The (11-20) face of InAlSbBi in R3m (6.9 Å film) was studied in DFT-PBE, where its surface energy equals 0.38 J/m².

The (001) face of Co2MoB4 in Immm (18.5 Å film) was studied in DFT-PBEsol, where its density of states within about 0.2 eV of the Fermi level equals 0.343 states/eV per atom.

The (110) face of MoSi2-type AlCr2 (8.3 Å film) was studied in DFT (LDA), where its work function equals 5.10 eV.

Within DFT-r2SCAN, a (110) film of FeAl (about 8 Å thick, with Co for the outermost Al) (remark: doubtful) is found to have a work function of 5.00 eV.

Within DFT-r2SCAN, the (001) face of NaCl-type MgSe (10.9 Å film) is found to have an ionization potential of 5.64 eV.

In the lab, the (110) surface of ZnSe (F-43m) shows an ionisation energy of 6.82 eV ((110) face, photothreshold). The (110) face of ZnSe (6.1 Å film) was studied in DFT-PBE, where its ionization potential equals 5.71 eV.

The (111) face of W (21.1 Å film) was studied in RPBE, where its density of states at the Fermi level equals 0.385 states/eV per atom.

A sheet of ZrPt2Se2S4 was studied in MS2, where its hole mass (harmonic mean over directions) equals 0.946 m_e.